Computed values

One impact of a neutral 50 eV Ar atom on fluorinated m-HfO₂(1̄11) (18.3 F nm⁻²) after 4.6 nm⁻² O → 2 F exchanges (incident along the normal, on a line that passes 0.85 Å from F 2.1 Å below the top and 1.61 Å from Hf 2.9 Å below the top, slab at 0 K, depths below the host's highest atom, negative above it) was studied in r2SCAN molecular dynamics (remark: one trajectory, not a mean), where its kinetic energy (KE) of the bombarding particle after 25.7 fs equals 32.25 eV, its kinetic energy (KE) of the bombarding particle after 26.7 fs equals 29.68 eV, its kinetic energy (KE) of the bombarding particle after 48.5 fs equals 11.05 eV, its kinetic energy (KE) of the bombarding particle after 89 fs equals 1.54 eV, its kinetic energy (KE) of the bombarding particle after 202.4 fs equals 1.21 eV and its kinetic energy (KE) of the bombarding particle after 274.3 fs equals 1.98 eV.
Within r2SCAN molecular dynamics, one impact of a neutral 25 eV Ar atom on Si(111), with one Cl on each top Si atom (incident along the normal, on a line that passes 1.72 Å from Cl 2.1 Å above the top and 1.72 Å from Si at the top, slab at 0 K, depths below the host's highest atom, negative above it) (remark: one trajectory, not a mean) is found to have a kinetic energy (KE) of the bombarding particle after 40.6 fs of 13.73 eV, a kinetic energy (KE) of the bombarding particle after 49.3 fs of 7.10 eV, a kinetic energy (KE) of the bombarding particle after 53.8 fs of 2.59 eV, a kinetic energy (KE) of the bombarding particle after 77.1 fs of 1.21 eV, a kinetic energy (KE) of the bombarding particle after 120.6 fs of 2.26 eV and a kinetic energy (KE) of the bombarding particle after 174.6 fs of 2.58 eV.
Within r2SCAN molecular dynamics, one impact of a neutral 50 eV Ar atom on amorphous SiO₂ with fluorine, reconstructed (incident along the normal, aimed at a point 0.1 Å from the middle of the widest gap between the top atoms, on a line that passes 1.84 Å from F 0.5 Å below the top and 1.56 Å from O 1.2 Å below the top, slab at 0 K, depths below the host's highest atom, negative above it) (remark: the total energy wasn't well conserved; one trajectory, not a mean; a learned potential made the glass) is found to have a kinetic energy (KE) of the bombarding particle after 61.8 fs of 8.07 eV, a kinetic energy (KE) of the bombarding particle after 180.7 fs of 0.54 eV and a kinetic energy (KE) of the bombarding particle after 335.5 fs of 0.38 eV.